{"compound": "Sc4N3", "space_group": "C2/m", "system": "(001) surface", "method": "the study of adsorption in HSE06+D4 (starting from r²SCAN's structures)", "H* adsorption energy ΔE_ads (hybrid DFT, HSE06+D4) [eV]": -1.66, "adsorption energy E_ads of CO calculated using HSE06 with the D4 dispersion correction [eV]": -2.71, "E_ads(H) − E_ads(CO) (HSE06+D4) [eV]": 1.05}
{"compound": "Ga5 Sb3 Te3(010)", "space_group": "Pmm2, No. 25", "system": "slab: large", "method": "the study of adsorption in HSE06+D4 (starting from r²SCAN+rVV10's structures)", "H* adsorption energy ΔE_ads (hybrid DFT, HSE06+D4) [eV]": -0.02}
{"compound": "monocalcium dialuminate(100)", "space_group": "C2/c, No. 15", "method": "the study of adsorption in HSE06+D4 (starting from r²SCAN's structures)", "H* adsorption energy ΔE_ads (hybrid DFT, HSE06+D4) [eV]": 2.228}
{"compound": "Ir1 Mg1 Ni1(101)", "space_group": "Imma, No. 74", "method": "the study of adsorption in HSE06+D4 (starting from r²SCAN's structures)", "H* adsorption energy ΔE_ads (hybrid DFT, HSE06+D4) [eV]": -0.61}
{"compound": "La6 P2 S1 Se3(100)", "space_group": "C2/m, No. 12", "method": "the study of adsorption in HSE06+D4 (starting from r²SCAN's structures)", "H* adsorption energy ΔE_ads (hybrid DFT, HSE06+D4) [eV]": -0.08}
{"compound": "As1 Cu1 Hf2(10-1)", "space_group": "P21/m, No. 11", "method": "the study of adsorption in HSE06+D4 (starting from r²SCAN's structures)", "H* adsorption energy ΔE_ads (hybrid DFT, HSE06+D4) [eV]": -0.66}
{"compound": "Ag2 Ga1 In1 Te4(110)", "space_group": "I-4, No. 82", "method": "the study of adsorption in HSE06+D4 (starting from r²SCAN's structures)", "H* adsorption energy ΔE_ads (hybrid DFT, HSE06+D4) [eV]": 0.01}
{"compound": "Al1 Ga1 Sr1 Te4(100)", "space_group": "P4/nbm, No. 125", "method": "the study of adsorption in HSE06+D4 (starting from r²SCAN+rVV10's structures)", "H* adsorption energy ΔE_ads (hybrid DFT, HSE06+D4) [eV]": 1.45}
{"compound": "hexagonal dipraseodymium trioxide(01-11)", "method": "the study of adsorption in HSE06+D4 (starting from r²SCAN's structures)", "H* adsorption energy ΔE_ads (hybrid DFT, HSE06+D4) [eV]": 0.862}
{"compound": "ordered Hg0.5Zn0.5S(11-20)", "space_group": "R3m, No. 160", "method": "the study of adsorption in HSE06+D4 (starting from r²SCAN's structures)", "remark": "at this coverage", "H* adsorption energy ΔE_ads (hybrid DFT, HSE06+D4) [eV]": 0.77}
{"compound": "C3 Nb1 Ti5(100)", "space_group": "C2/m, No. 12", "method": "the study of adsorption in HSE06+D4 (starting from r²SCAN's structures)", "H* adsorption energy ΔE_ads (hybrid DFT, HSE06+D4) [eV]": -1.66, "N* adsorption energy ΔE_ads (hybrid DFT, HSE06+D4) [eV]": -2.89, "hydrogen adsorption energy minus nitrogen adsorption energy using HSE06 with the D4 dispersion correction [eV]": 1.221}
{"compound": "one-dimensional long-period superstructure PdCu3", "space_group": "P4/mmm", "system": "(117) surface", "method": "the study of adsorption in HSE06+D4 (starting from r²SCAN's structures)", "H* adsorption energy ΔE_ads (hybrid DFT, HSE06+D4) [eV]": -0.51, "adsorption energy E_ads of CO calculated using HSE06 with the D4 dispersion correction [eV]": -1.45, "E_ads(H) − E_ads(CO) (HSE06+D4) [eV]": 0.93}